Calculated properties

crystal & symmetry & case & theory & remark & surface formation energy [J m-2] \\
\hline
Fe13Zn3 & Pm-3m & (210) surface & r2SCAN & - & 2.26 \\
Sc$_6$ZnTe$_2$ (11$\bar{2}$0) & P$\bar{6}$2m, no. 189 & - & LDA & - & 1.23 \\
Pb$_3$Mn$_5$V$_2$O$_{16}$ (10$\bar{1}$3) & P$\bar{3}$m1, no. 164 & - & r²SCAN+U & may be polar & 0.79 \\
ε-FeSi & P213 & (111) surface, no spin & PBEsol & may be polar & 2.93 \\
rhombohedral LaAlO$_3$ (11$\bar{2}$0) & - & - & r2SCAN & - & 1.51 \\
Zn$_2$SeS (11$\bar{2}$0) & R3m, no. 160 & - & r2SCAN & - & 0.45 \\
Sr$_2$La$_2$MgSn$_3$O$_{12}$ (010) & P1, no. 1 & - & r2SCAN & may be polar & 1.44 \\
Sc$_6$In$_2$O (111) & Fm$\bar{3}$m, no. 225 & - & r2SCAN & - & 1.10 \\
orthorhombic Ca$_2$Si (100) & Pnma, no. 62 & - & r²SCAN+rVV10 & - & 0.85 \\
AgCuCdSiSe4 & Pc & (230) surface & r2SCAN & perhaps lowered by a distortion & 0.24 \\
Ba$_2$ZnN$_2$ (101) & I4/mmm, no. 139 & - & r²SCAN+rVV10 & - & 0.74 \\
double perovskite Ca$_2$MgWO$_6$ (11$\bar{1}$) & - & - & r²SCAN+rVV10 & - & 1.54 \\